cubic Y$_{3}$InN in Pm$\bar{3}$m, no. 221
functional: DFT-PBEsol
Voigt–Reuss–Hill shear modulus: 70.10 GPa
Hill-averaged Young's modulus: 168.5 GPa
second-order elastic constant C$_{11}$: 193.7 GPa
second-order elastic constant C$_{12}$: 44.56 GPa
second-order elastic constant C$_{44}$: 67.28 GPa
Poisson's ratio (Voigt–Reuss–Hill average): 0.202

hexagonal TiC in P6$_{3}$/mmc, no. 194
functional: PET-MAD-S 1.6 (machine-learned potential)
Voigt–Reuss–Hill shear modulus: 154.2 GPa
Hill-averaged Young's modulus: 378.1 GPa
energy difference ΔE vs. the rock salt (B1) structure: 478.0 meV per atom
Poisson's ratio (Voigt–Reuss–Hill average): 0.226
polycrystalline longitudinal elastic wave velocity v$_{l}$: 9.706 km/s
shear sound speed (polycrystalline): 5.775 km/s
experimental value: TiC (Fm-3m): shear modulus 192.9 GPa (isotropic average), Poisson's ratio 0.19 (ceramic, 298 K, hot-pressed, pulse echo overlap), longitudinal speed of sound 10.03 km/s (298 K), transverse speed of sound 6.1 km/s (ceramic, 96% dense, pulse-echo ultrasonic); TiC (fcc, Fm-3m): Young's modulus 451 GPa